1. wurtzite GaN (P6_3mc), migration of the tantalum interstitial, path: the lowest for long-range travel within one plane, charge +2: DFT-r2SCAN (remark: a rival form or path lies close; the supercell may bias an open shell's anisotropy; a doubtful electronic state; not checked against measurements) Em(ΔV/V0 = -1.5%, hydrostatic strain) 1.233 eV, Em(ΔV/V0 = +1.5%, hydrostatic strain) 1.159 eV, activation energy for migration under +2% biaxial strain in the (001) plane 0.925 eV, activation energy for migration in the most favorable orientation, uniaxially stressed along [100] to -1% strain 1.131 eV, activation energy for migration in the most favorable orientation, uniaxially stressed along [100] to +1% strain 1.093 eV
2. alpha-Al2O3 (R-3c), migration of the Hf_Al–V_Al pair, path: the lowest for long-range travel within one plane, charge -2: DFT-r2SCAN (remark: a rival form or path lies close; not checked against measurements) Em(ΔV/V0 = -1.5%, hydrostatic strain) 2.652 eV, Em(ΔV/V0 = +1.5%, hydrostatic strain) 2.432 eV, activation energy for migration under -2% biaxial strain in the (001) plane 3.034 eV, activation energy for migration under +2% biaxial strain in the (001) plane 2.113 eV, activation energy for migration in the most favorable orientation, uniaxially stressed along [100] to -1% strain 2.585 eV, activation energy for migration in the most favorable orientation, uniaxially stressed along [100] to +1% strain 2.414 eV
3. diamond cubic Si (Fd-3m), migration of the hydrogen interstitial, path: the lowest for long-range travel, charge -1: DFT-r2SCAN (remark: this method missed its lab check) Em(ΔV/V0 = -1.5%, hydrostatic strain) 0.394 eV, Em(ΔV/V0 = +1.5%, hydrostatic strain) 0.413 eV, migration energy at -2% biaxial strain in the (001) plane for the most favorable orientation 0.365 eV, migration energy at +2% biaxial strain in the (001) plane for the most favorable orientation 0.383 eV, activation energy for migration in the most favorable orientation, uniaxially stressed along [110] to -1% strain 0.378 eV, activation energy for migration in the most favorable orientation, uniaxially stressed along [110] to +1% strain 0.377 eV
4. C (Fd-3m), migration of the silver interstitial, path: the lowest for long-range travel, charge 0: DFT-r2SCAN (remark: a change of spin could lower the barrier; a rival form or path lies close; this method missed its lab check) Em(ΔV/V0 = -1.5%, hydrostatic strain) 6.219 eV, Em(ΔV/V0 = +1.5%, hydrostatic strain) 6.175 eV, migration energy at -2% biaxial strain in the (001) plane for the most favorable orientation 6.635 eV, migration energy at +2% biaxial strain in the (001) plane for the most favorable orientation 6.317 eV, activation energy for migration in the most favorable orientation, uniaxially stressed along [110] to -1% strain 6.088 eV, activation energy for migration in the most favorable orientation, uniaxially stressed along [110] to +1% strain 6.256 eV
5. alpha-Co, migration of the carbon interstitial, path: the lowest for long-range travel within one plane: RPBE (remark: this method missed its lab check) Em(ΔV/V0 = -1.5%, hydrostatic strain) 1.331 eV, Em(ΔV/V0 = +1.5%, hydrostatic strain) 1.266 eV, activation energy for migration under -2% biaxial strain in the (001) plane 1.201 eV, activation energy for migration under +2% biaxial strain in the (001) plane 1.360 eV, activation energy for migration in the most favorable orientation, uniaxially stressed along [100] to -1% strain 1.266 eV, activation energy for migration in the most favorable orientation, uniaxially stressed along [100] to +1% strain 1.268 eV
6. bixbyite In2O3 (Ia-3), migration of the Fe_In–V_In pair, path: the lowest for long-range travel, charge -3: DFT-r2SCAN (remark: a rival form or path lies close; the supercell may bias an open shell's anisotropy; not checked against measurements) Em(ΔV/V0 = -1.5%, hydrostatic strain) 1.903 eV, Em(ΔV/V0 = +1.5%, hydrostatic strain) 1.917 eV, migration energy at -2% biaxial strain in the (001) plane for the most favorable orientation 1.736 eV, migration energy at +2% biaxial strain in the (001) plane for the most favorable orientation 1.750 eV, activation energy for migration in the most favorable orientation, uniaxially stressed along [110] to -1% strain 1.851 eV, activation energy for migration in the most favorable orientation, uniaxially stressed along [110] to +1% strain 1.904 eV
7. fcc Cu, migration of the Pt_Cu–V_Cu pair, path: the lowest for long-range travel: DFT-PBEsol (remark: this method missed its lab check) Em(ΔV/V0 = -1.5%, hydrostatic strain) 1.206 eV, Em(ΔV/V0 = +1.5%, hydrostatic strain) 1.184 eV, migration energy at -2% biaxial strain in the (111) plane for the most favorable orientation 1.173 eV, migration energy at +2% biaxial strain in the (111) plane for the most favorable orientation 1.109 eV, activation energy for migration in the most favorable orientation, uniaxially stressed along [100] to -1% strain 1.160 eV, activation energy for migration in the most favorable orientation, uniaxially stressed along [100] to +1% strain 1.126 eV
8. beta-Si3N4 (P63/m), Cr migration by the interstitial mechanism, path: the lowest for long-range travel along one line, charge +1: DFT-r2SCAN (remark: the supercell may bias an open shell's anisotropy; not checked against measurements) Em(ΔV/V0 = -1.5%, hydrostatic strain) 0.138 eV, Em(ΔV/V0 = +1.5%, hydrostatic strain) 0.133 eV, activation energy for migration under -2% biaxial strain in the (001) plane 0.163 eV, activation energy for migration under +2% biaxial strain in the (001) plane 0.113 eV, activation energy for migration with uniaxial stress along [100] giving -1% strain 0.138 eV, activation energy for migration with uniaxial stress along [100] giving +1% strain 0.131 eV
9. cubic Sc2O3 (Ia-3), migration of the N_O–V_O pair, path: the lowest for long-range travel, charge +1: DFT-r2SCAN (remark: a rival form or path lies close; not checked against measurements) Em(ΔV/V0 = -1.5%, hydrostatic strain) 1.598 eV, Em(ΔV/V0 = +1.5%, hydrostatic strain) 1.460 eV, migration energy at -2% biaxial strain in the (001) plane for the most favorable orientation 1.575 eV, migration energy at +2% biaxial strain in the (001) plane for the most favorable orientation 1.278 eV, activation energy for migration in the most favorable orientation, uniaxially stressed along [110] to -1% strain 1.561 eV, activation energy for migration in the most favorable orientation, uniaxially stressed along [110] to +1% strain 1.462 eV
10. zinc-blende SiGe (F-43m), Hf migration by the interstitial mechanism, an ordered alloy, path: the lowest for long-range travel, charge +1: DFT-r2SCAN (remark: a change of spin could lower the barrier; a rival form or path lies close; not checked against measurements) Em(ΔV/V0 = -1.5%, hydrostatic strain) 2.234 eV, Em(ΔV/V0 = +1.5%, hydrostatic strain) 2.047 eV, migration energy at -2% biaxial strain in the (001) plane for the most favorable orientation 2.229 eV, migration energy at +2% biaxial strain in the (001) plane for the most favorable orientation 1.908 eV, activation energy for migration in the most favorable orientation, uniaxially stressed along [110] to -1% strain 2.145 eV, activation energy for migration in the most favorable orientation, uniaxially stressed along [110] to +1% strain 2.072 eV
11. beta-SiC, migration of the N_Si–V_Si pair, path: the lowest for long-range travel, charge -1: DFT-r2SCAN (remark: a rival form or path lies close; not checked against measurements) Em(ΔV/V0 = -1.5%, hydrostatic strain) 6.292 eV, Em(ΔV/V0 = +1.5%, hydrostatic strain) 5.902 eV, migration energy at -2% biaxial strain in the (001) plane for the most favorable orientation 6.310 eV, migration energy at +2% biaxial strain in the (001) plane for the most favorable orientation 5.736 eV, activation energy for migration in the most favorable orientation, uniaxially stressed along [110] to -1% strain 5.985 eV, activation energy for migration in the most favorable orientation, uniaxially stressed along [110] to +1% strain 5.940 eV
12. C54 TiSi2 (Fddd), Zn migration by the vacancy mechanism, path: the lowest for long-range travel along one line, on Ti's site, paired with a vacancy of Ti: DFT-PBEsol (remark: a rival form or path lies close; not checked against measurements) Em(ΔV/V0 = -1.5%, hydrostatic strain) 3.989 eV, Em(ΔV/V0 = +1.5%, hydrostatic strain) 3.711 eV, activation energy for migration under -2% biaxial strain in the (001) plane 4.094 eV, activation energy for migration under +2% biaxial strain in the (001) plane 3.561 eV, activation energy for migration with uniaxial stress along [100] giving -1% strain 3.870 eV, activation energy for migration with uniaxial stress along [100] giving +1% strain 3.820 eV
13. wurtzite AlN (P63mc), H migration by the interstitial mechanism, path: the lowest for long-range travel along one line, charge -1: DFT-r2SCAN (remark: a rival form or path lies close; not checked against measurements) Em(ΔV/V0 = -1.5%, hydrostatic strain) 1.880 eV, Em(ΔV/V0 = +1.5%, hydrostatic strain) 1.870 eV, activation energy for migration under -2% biaxial strain in the (001) plane 2.304 eV, activation energy for migration under +2% biaxial strain in the (001) plane 1.499 eV, activation energy for migration with uniaxial stress along [100] giving -1% strain 1.941 eV, activation energy for migration with uniaxial stress along [100] giving +1% strain 1.800 eV
14. wurtzite ZnO, migration of the Ca_Zn–V_Zn pair, path: the lowest for long-range travel within one plane, charge -2: DFT-r2SCAN (remark: a rival form or path lies close; not checked against measurements) Em(ΔV/V0 = -1.5%, hydrostatic strain) 1.210 eV, Em(ΔV/V0 = +1.5%, hydrostatic strain) 1.174 eV, activation energy for migration under +2% biaxial strain in the (001) plane 1.350 eV, activation energy for migration in the most favorable orientation, uniaxially stressed along [100] to -1% strain 1.156 eV, activation energy for migration in the most favorable orientation, uniaxially stressed along [100] to +1% strain 1.222 eV
15. α-Ti (P6_3/mmc), migration of the Al_Ti–V_Ti pair, path: the lowest for long-range travel within one plane: DFT-PBEsol (remark: a rival form or path lies close; this method missed its lab check) Em(ΔV/V0 = -1.5%, hydrostatic strain) 0.873 eV, Em(ΔV/V0 = +1.5%, hydrostatic strain) 0.849 eV, activation energy for migration under -2% biaxial strain in the (001) plane 0.931 eV, activation energy for migration under +2% biaxial strain in the (001) plane 0.747 eV, activation energy for migration in the most favorable orientation, uniaxially stressed along [100] to -1% strain 0.777 eV, activation energy for migration in the most favorable orientation, uniaxially stressed along [100] to +1% strain 0.804 eV
16. rutile GeO2 (P42/mnm), N migration by the vacancy mechanism, path: the lowest for long-range travel, on O's site, paired with a vacancy of O, charge +1: DFT-r2SCAN (remark: a rival form or path lies close; not checked against measurements) Em(ΔV/V0 = -1.5%, hydrostatic strain) 2.583 eV, Em(ΔV/V0 = +1.5%, hydrostatic strain) 2.574 eV, activation energy for migration under -2% biaxial strain in the (001) plane 2.466 eV, activation energy for migration under +2% biaxial strain in the (001) plane 2.615 eV, activation energy for migration in the most favorable orientation, uniaxially stressed along [100] to -1% strain 2.519 eV, activation energy for migration in the most favorable orientation, uniaxially stressed along [100] to +1% strain 2.543 eV
17. β-Ga2O3, migration of the titanium interstitial, path: the lowest for long-range travel along one line, charge +4: DFT-r2SCAN (remark: a rival form or path lies close; not checked against measurements) Em(ΔV/V0 = -1.5%, hydrostatic strain) 0.855 eV, Em(ΔV/V0 = +1.5%, hydrostatic strain) 0.777 eV, activation energy for migration under -2% biaxial strain in the (001) plane 1.288 eV, activation energy for migration under +2% biaxial strain in the (001) plane 0.402 eV, activation energy for migration with uniaxial stress along [100] giving -1% strain 0.762 eV, activation energy for migration with uniaxial stress along [100] giving +1% strain 0.870 eV
18. Pt (Fm-3m), migration of the nitrogen interstitial, path: the lowest for long-range travel: DFT-PBEsol (remark: this method missed its lab check) Em(ΔV/V0 = -1.5%, hydrostatic strain) 1.823 eV, Em(ΔV/V0 = +1.5%, hydrostatic strain) 1.743 eV, migration energy at -2% biaxial strain in the (111) plane for the most favorable orientation 1.607 eV, migration energy at +2% biaxial strain in the (111) plane for the most favorable orientation 1.514 eV, activation energy for migration in the most favorable orientation, uniaxially stressed along [100] to -1% strain 1.703 eV, activation energy for migration in the most favorable orientation, uniaxially stressed along [100] to +1% strain 1.733 eV
19. monoclinic ZrO2, migration of the nitrogen interstitial, path: the lowest for long-range travel within one plane, charge +3: DFT-r2SCAN (remark: not checked against measurements) Em(ΔV/V0 = -1.5%, hydrostatic strain) 2.011 eV, Em(ΔV/V0 = +1.5%, hydrostatic strain) 1.851 eV, activation energy for migration under -2% biaxial strain in the (001) plane 1.972 eV, activation energy for migration under +2% biaxial strain in the (001) plane 1.690 eV, activation energy for migration with uniaxial stress along [100] giving -1% strain 1.942 eV, activation energy for migration with uniaxial stress along [100] giving +1% strain 1.900 eV
20. hcp Ru, migration of the Mo_Ru–V_Ru pair, path: the lowest for long-range travel: DFT-PBEsol (remark: a rival form or path lies close; this method missed its lab check) Em(ΔV/V0 = -1.5%, hydrostatic strain) 2.539 eV, Em(ΔV/V0 = +1.5%, hydrostatic strain) 2.359 eV, activation energy for migration under -2% biaxial strain in the (001) plane 2.565 eV, activation energy for migration under +2% biaxial strain in the (001) plane 2.283 eV, activation energy for migration in the most favorable orientation, uniaxially stressed along [100] to -1% strain 2.414 eV, activation energy for migration in the most favorable orientation, uniaxially stressed along [100] to +1% strain 2.385 eV
21. fcc Ir, migration of the Nb_Ir–V_Ir pair, path: the lowest for long-range travel: DFT-PBEsol (remark: a rival form or path lies close; this method missed its lab check) Em(ΔV/V0 = -1.5%, hydrostatic strain) 2.821 eV, Em(ΔV/V0 = +1.5%, hydrostatic strain) 2.589 eV, migration energy at -2% biaxial strain in the (111) plane for the most favorable orientation 2.807 eV, migration energy at +2% biaxial strain in the (111) plane for the most favorable orientation 2.387 eV, activation energy for migration in the most favorable orientation, uniaxially stressed along [100] to -1% strain 2.629 eV, activation energy for migration in the most favorable orientation, uniaxially stressed along [100] to +1% strain 2.521 eV
22. BN (F-43m), F migration by the interstitial mechanism, path: the lowest for long-range travel, charge -1: DFT-r2SCAN (remark: depends on the cell's size; not checked against measurements) Em(ΔV/V0 = -1.5%, hydrostatic strain) 1.297 eV, Em(ΔV/V0 = +1.5%, hydrostatic strain) 1.153 eV, migration energy at -2% biaxial strain in the (001) plane for the most favorable orientation 1.311 eV, migration energy at +2% biaxial strain in the (001) plane for the most favorable orientation 0.983 eV, activation energy for migration in the most favorable orientation, uniaxially stressed along [110] to -1% strain 1.021 eV, activation energy for migration in the most favorable orientation, uniaxially stressed along [110] to +1% strain 0.924 eV
23. Si2N2O (Cmc2_1), migration of the zinc interstitial, path: the lowest for long-range travel along one line, charge 0: DFT-r2SCAN (remark: not checked against measurements) Em(ΔV/V0 = -1.5%, hydrostatic strain) 0.487 eV, Em(ΔV/V0 = +1.5%, hydrostatic strain) 0.453 eV, activation energy for migration under -2% biaxial strain in the (001) plane 0.626 eV, activation energy for migration under +2% biaxial strain in the (001) plane 0.380 eV, activation energy for migration with uniaxial stress along [100] giving -1% strain 0.475 eV, activation energy for migration with uniaxial stress along [100] giving +1% strain 0.466 eV
24. MgO (Fm-3m), F migration by the vacancy mechanism, path: the lowest for long-range travel, on O's site, paired with a vacancy of O, charge +1: DFT-r2SCAN (remark: a rival form or path lies close; a doubtful electronic state; not checked against measurements) Em(ΔV/V0 = -1.5%, hydrostatic strain) 4.163 eV, Em(ΔV/V0 = +1.5%, hydrostatic strain) 3.841 eV, migration energy at -2% biaxial strain in the (001) plane for the most favorable orientation 4.260 eV, migration energy at +2% biaxial strain in the (001) plane for the most favorable orientation 3.673 eV, activation energy for migration in the most favorable orientation, uniaxially stressed along [110] to -1% strain 4.033 eV, activation energy for migration in the most favorable orientation, uniaxially stressed along [110] to +1% strain 3.881 eV